Computed values

Mn$_{5}$Si$_{3}$B [P6$_{3}$/mcm] by r2SCAN meta-GGA => G-modulus 110 GPa, Young's modulus 271 GPa
La2MnTiO6 [P21/c] by r²SCAN+U => G-modulus 72 GPa, Young's modulus 188 GPa
delafossite CuFeO2 [R-3m] by r²SCAN+U+rVV10 => G-modulus 49 GPa, Young's modulus 134 GPa
Y4RuCd [F-43m] by r2SCAN meta-GGA => G-modulus 26 GPa, Young's modulus 69 GPa